Calculated properties

According to r2SCAN+SOC, Pb8O13P2 (C2/m) has a spin-orbit-induced spin splitting in the valence band of 0.00 meV, an α (VB spin splitting) of 0.00 eV Å, an energy separation of the spin-split conduction bands of 0.00 meV and a CB spin-splitting coefficient α of 0.00 eV Å.

According to r2SCAN+SOC, Ga2Sr5As6 (Pbam) has a spin-orbit-induced spin splitting in the valence band of 0.00 meV, an α (VB spin splitting) of 0.00 eV Å, an energy separation of the spin-split conduction bands of 0.00 meV and a CB spin-splitting coefficient α of 0.00 eV Å.

According to r2SCAN+SOC, C28H22Cl4N2Pt (P-1) has a spin-orbit-induced spin splitting in the valence band of 0.00 meV, an α (VB spin splitting) of 0.00 eV Å, an energy separation of the spin-split conduction bands of 0.00 meV and a CB spin-splitting coefficient α of 0.00 eV Å.

According to r2SCAN+SOC, C16H14BN6Tl (P21) has a spin-orbit-induced spin splitting in the valence band of 4 meV, an energy separation of the spin-split conduction bands of 30 meV and a CB spin-splitting coefficient α of 0.31 eV Å.